At the r2SCAN level, MnIr₂Al₃(101) [P4/mmm] (11.2 Å film) shows a γ_surf of 2.41 J m-2.

According to optPBE-vdW, ZrPt₇Si₂(100) [I4/mmm] (6.0 Å film) (remark: doubtful: it includes the strain energy of another functional's geometry) has a γ_surf of 1.93 J m-2.

According to r2SCAN+D3(BJ)+SOC, Ti₈Ir₂Ga(110) [C2/m] (8.2 Å film) (remark: doubtful: it includes the strain energy of another functional's geometry) has a γ_surf of 2.52 J m-2.

At the PBEsol level, CaZr₅N₆(010) [C2/m] (14.6 Å film) shows a γ_surf of 3.24 J m-2.